At the r²SCAN level, Ar bound to the Zr vacancy in orthorhombic ZrSi₂ (Cmcm, No. 63) (Ar next to 10 Si) shows a smallest ħω of the three localized Ar modes in a rigid host lattice of 30 meV, a second-lowest of the three local vibrational mode energies of Ar (host atoms fixed) of 32 meV and a highest Ar vibrational frequency ħω in the rigid-lattice approximation of 33 meV.